| Formula | Space group | System | Functional | Remark | Result |
|---|---|---|---|---|---|
| TiN(001)/a-HfO2/TiN(001) stack with 5.2 additional O atoms per nm² | - | heterointerface 2 | LAK | one small model of the interface; the same calculation in HSE06 failed its lab check | E_CBM(oxide) − EF 2.66 eV |
| bulk SiGe (F-43m) in which Bi substitutes for 6.25% of the Ge (N_Bi = 1.5×10²¹ cm⁻³) | - | ordered alloy, periodically repeated neutral dopants, lattice constants fixed at the undoped r2SCAN values, no SOC | HSE06 on r2SCAN geometries | this method missed its lab check | computed electron-induced band gap change in the pristine host (jellium model, equal carrier density) -0.057 eV |
| low-density non-crystalline InGaZnO4 (mass density 4.75 g/cm³) | - | O atom (bonded to 4 Zn; 3.82 Å from the defect) at interstitial H (charge -1; as a hydroxyl; nearest metals Zn at 2.4 Å, In at 2.5 Å, Zn at 2.5 Å, Zn at 2.9 Å and Ga at 3.1 Å) | r²SCAN | such values missed their lab check; a learned potential made the glass; metals trap two of the electrons, and in HSE06 such forms are almost never as stable as charge +1 | ¹⁷O QCC (C_Q) 1.65 MHz; electric field gradient asymmetry parameter 0.35 |
| orthorhombic cobalt diarsenide (CoAs2) | Pnnm | r²SCAN meta-GGA geometry, axes labelled b, a, c from longest to shortest | LAK + Boltzmann transport with a constant mean free path | the same calculation in r2SCAN missed its lab check; a component's sign depends on the scattering that is assumed; so anisotropic that a polycrystal's value can lie far from the mean | ordinary RH at 295 K (H ∥ a, low-field limit, negative if electron-like) 0.290 ×10⁻¹⁰ m³/C; ordinary Hall coefficient R0 at 295 K in a weak field parallel to b (negative for electron-like carriers) 0.113 ×10⁻¹⁰ m³/C; low-field ordinary Hall coefficient RH at 295 K for B ∥ c -2.74 ×10⁻¹⁰ m³/C; ordinary RH at 295 K (low-field limit, directional average, negative if electron-like) -0.778 ×10⁻¹⁰ m³/C |